DFT results

r²SCAN+rVV10 run on BiInS2 (R-3m), (10-17) surface (remark: perhaps lowered by a distortion) finished: surface energy = 0.30 J/m²